DFT results

Ba$_{2}$CoZnO$_{2}$S$_{2}$ (No. 156) | B3PW91 | theoretical band gap 3.18 eV
cubic perovskite RbPbCl$_{3}$ | r2SCAN | theoretical band gap 2.45 eV
Ta5W4Co (P4/mmm) | PET-OMat-S (machine-learned potential) | shear modulus (Hill average) 67.20 GPa | Young's modulus (Hill average) 183.7 GPa | elastic constant C11 330.2 GPa | elastic constant C12 185.2 GPa | elastic constant C13 170.8 GPa | elastic constant C33 346.9 GPa
Mg$_{2}$SeS (No. 115), -3% strain applied along the [100] axis | DD-r²SCANH | theoretical band gap 4.60 eV
Fr$_{3}$CsBrCl$_{3}$ (No. 38) | PBEsol | energy of formation -1.91 eV/atom
Sc$_{2}$Ag$_{2}$Cu$_{2}$CdIn (No. 115) | PBEsol (remark: without LO-TO splitting) | top optical phonon 221 cm-1
Be3HgS4 (P-43m) | PBEsol | bulk modulus 86 GPa
NpH$_{3}$ (No. 164), biaxial ε$_{∥}$ = +2.4%, (0001) plane | PBEsol (remark: doubtful: the result may have an error that comes from the set-up or the analysis) | largest spin moment on one atom 2.808 μB
Y$_{3}$Ni$_{3}$Zn$_{2}$N$_{2}$ (No. 166) | HSE06 | density of states within about 0.4 eV of the Fermi level 0.290 states/eV per atom
AuAg2InSn4 (P-3m1) | MACE-MPA-0 (machine-learned potential) | lowest optical phonon at the zone centre (negative if imaginary) 33.63 cm⁻¹
wurtz-stannite Ag2HgGeS4 (Pmn21) | r2SCAN | hole mass (harmonic mean over directions) 0.360 m_e | median energy of the optical transitions 5.003 eV
Ti$_{3}$Co$_{4}$Ag (No. 156) | EAM (force field) | volume 14.4 Å³/atom
Nb4MnRu (Pmmn) | r2SCAN | density 9.123 g/cm³ | mean distance to the nearest neighbour 2.684 Å | lattice constant a 3.152 Å | lattice constant b 4.501 Å | lattice constant c 13.54 Å | mean distance from the Nb site to its first shell of neighbours 2.928 Å
Ru$_{2}$AgCu$_{5}$ (No. 156), +1.5% strain applied along the [0001] axis | vdW-DF-cx | density of states within about 0.2 eV of the Fermi level 0.805 states/eV per atom
C$_{3}$Si$_{7}$ (No. 8), biaxial ε$_{∥}$ = +0.8%, (001) plane | v2-sregTM | density of states within about 0.2 eV of the Fermi level 0.100 states/eV per atom
SrLaSn$_{4}$ (No. 10) | MACE-MPA-0 (machine-learned potential) | energy of formation -0.52 eV/atom
CsK$_{2}$MnS$_{4}$ (No. 121) | HSE06 | largest spin moment on one atom 2.495 μB
HfW$_{4}$Se$_{5}$Te$_{5}$ (No. 156) | rev-vdW-DF2 | volume 23.5 Å³/atom
CuAg$_{2}$O (No. 12) | MACE-MPA-0 (machine-learned potential) | volume 14.1 Å³/atom
Hf$_{2}$TiSSe$_{5}$ (No. 156) | rev-vdW-DF2 | volume 23.3 Å³/atom
KRbSe$_{2}$O$_{8}$F$_{2}$ (No. 1), biaxial ε$_{∥}$ = -1%, (010) plane | HSE06 | theoretical smallest direct gap 5.708 eV
WRhNi2 (I4/mmm) | WC | density of states within about 0.2 eV of the Fermi level 0.718 states/eV per atom | mean Fermi velocity 3.238 10⁵ m/s
Zr2TiNi4Si4 (Imm2) | PBEsol | energy of formation -0.93 eV/atom
Rb$_{2}$KRuF$_{6}$ (No. 225) | MN15-L | spin polarisation near the Fermi level -100 % | largest spin moment on one atom 0.874 μB